Simulation summary

When the N_i^0 defect in Zr3CN2 (space group P-3m1, trigonal) (36-atom cell, μi = μi(pure element)) is calculated with PBEsol, the ΔEf is 2.23 eV.